Relaxed structures from a DFT study of Al on Y's site next to Ge on Y's site in Y2O3 (Ia-3)

They can include metastable forms and reference structures, such as a clean host or a free molecule. Learned potentials proposed many of the starting structures, and made any amorphous part.

A periodic cell (AlGeO96Y62, charge -1), relaxed in r2SCAN:
160
Lattice="0 -10.6089 -10.6089 10.6089 0 10.6089 -10.6089 -10.6089 0" pbc="T T T"
O -1.686 -11.862 -9.426
O -4.167 -14.284 -9.334
O -6.575 -17.019 -8.963
Y -7.922 -18.614 -8.006
Y -4.958 -15.884 -7.955
Y -2.662 -13.241 -7.952
Y -0.338 -10.607 -7.985
O -6.587 -14.732 -6.908
O -4.044 -11.745 -6.888
O 1.309 -9.444 -6.913
O -6.223 -20.011 -6.837
O -4.161 -17.515 -6.589
O -1.151 -12.22 -6.578
O -8.984 -17.192 -6.472
O -3.714 -14.627 -6.439
O -1.607 -9.319 -6.446
Y -5.316 -13.251 -5.636
Y 0.025 -7.962 -5.648
Y 2.677 -10.382 -5.409
Y -2.651 -16.252 -5.308
Y -7.954 -15.572 -5.305
Y -2.645 -10.949 -5.3
Y -5.278 -18.627 -5.03
Y 0.023 -13.255 -4.988
O -6.887 -17.235 -4.213
O -1.588 -14.643 -4.159
O -3.691 -19.94 -4.146
O 1.592 -11.888 -4.131
O -3.688 -9.334 -4.124
O 1.175 -9.042 -4.064
O -1.16 -17.52 -4.029
O -6.458 -14.327 -4.026
O -4.144 -12.215 -4.023
O -1.149 -6.909 -4.021
O 4.036 -9.499 -3.818
O -4.038 -17.105 -3.723
O -9.335 -14.756 -3.698
O 1.272 -14.759 -3.706
O -1.265 -11.788 -3.711
Y -5.634 -15.917 -2.651
Y -2.654 -13.271 -2.657
Y 2.648 -13.263 -2.651
Y 0.346 -10.618 -2.666
Y 5.64 -10.607 -2.665
Y 2.662 -7.991 -2.71
Y -2.65 -18.567 -2.649
Y -0.341 -15.921 -2.647
Y -7.948 -13.263 -2.613
Y -4.959 -10.62 -2.634
Y -2.645 -7.953 -2.639
Y -0.337 -5.289 -2.626
O 1.28 -6.52 -1.662
O -1.281 -20.067 -1.609
O 1.28 -17.08 -1.602
O -4.024 -14.75 -1.6
O -6.564 -11.788 -1.59
O 4.018 -11.752 -1.618
O -1.291 -9.472 -1.598
O -1.157 -14.314 -1.271
O -9.438 -12.235 -1.317
O 1.153 -12.227 -1.269
O 6.448 -9 -1.286
O 4.156 -6.946 -1.322
O -1.194 -3.668 -1.277
O -1.605 -17.193 -1.156
O -3.667 -11.891 -1.172
O 6.895 -11.87 -1.181
O 1.617 -9.353 -1.187
O -4.149 -8.999 -1.245
O -6.878 -14.634 -1.129
O 3.685 -14.628 -1.146
O -1.6 -6.573 -1.142
Y 0.004 -7.978 -0.357
Y 0.019 -18.597 -0.341
Y 5.299 -13.252 -0.348
Y -5.3 -13.174 -0.251
Y 2.652 -16.262 0.015
Y -2.658 -15.572 -0.002
Y 2.641 -10.955 0
Y -2.704 -10.266 0.022
Y 7.945 -10.258 0.003
Y 2.634 -5.661 -0.037
Y -2.641 -4.932 0.017
Y -7.879 -10.908 0.107
Y 5.292 -7.957 0.336
Y 0.033 -2.602 0.344
Y -0.014 -13.258 0.352
Y -5.332 -7.934 0.352
O -7.095 -9.06 0.923
O 1.322 -4.237 0.877
O 1.592 -14.636 1.159
O -1.632 -11.874 1.162
O 3.689 -9.337 1.157
O -3.687 -6.564 1.169
O 6.908 -6.584 1.157
O 1.159 -17.525 1.288
O -4.16 -14.323 1.288
O 4.132 -12.212 1.272
O -5.912 -11.608 1.292
O -1.207 -9.008 1.269
O 9.426 -8.978 1.273
O 1.158 -7.004 1.278
O 1.166 -0.974 1.443
O -1.299 -14.733 1.625
O 1.254 -11.761 1.612
O 6.563 -9.44 1.609
O 4.027 -6.465 1.6
O -4.111 -9.453 1.729
O -1.335 -4.129 1.666
Y -2.702 -13.236 2.627
Al -5.279 -10.551 2.605
Y 0.365 -5.278 2.576
Y 5.647 -5.323 2.646
Y 0.345 -15.92 2.657
Y 2.644 -13.257 2.655
Y -0.365 -10.598 2.653
Y 4.953 -10.605 2.656
Y 2.651 -7.954 2.652
Y 7.957 -7.96 2.659
Y -2.654 -7.927 2.656
Ge 2.833 -2.836 2.941
O -4.182 -11.629 3.63
O 1.266 -9.453 3.697
O -1.272 -6.451 3.693
O 9.336 -6.458 3.7
O 4.056 -4.231 3.782
O 1.149 -14.299 4.03
O -1.219 -12.21 4.022
O 4.152 -8.998 4.039
O 6.466 -6.903 4.04
O 1.301 -3.655 3.966
O 3.684 -11.876 4.141
O -1.615 -9.322 4.148
O 1.607 -6.567 4.139
O 6.917 -3.992 4.147
O 3.45 -1.624 4.256
Y 0.006 -7.943 4.955
Y 5.285 -2.654 4.973
Y -2.677 -10.936 5.291
Y 2.649 -10.258 5.311
Y 7.968 -5.641 5.309
Y 2.658 -4.998 5.341
Y -0.005 -13.254 5.65
Y 5.313 -7.961 5.662
O 1.613 -11.886 6.45
O 3.706 -6.597 6.483
O 9.003 -4.026 6.468
O 1.173 -8.986 6.573
O 4.159 -3.702 6.608
O 6.456 -1.595 6.552
O -1.289 -11.754 6.891
O 4.042 -9.461 6.921
O 6.59 -6.461 6.919
Y 0.362 -10.621 7.967
Y 2.666 -7.984 7.992
Y 4.972 -5.3 7.971
Y 7.959 -2.642 7.957
O 6.574 -4.13 9.006
O 4.16 -6.877 9.338
O 1.594 -9.362 9.416
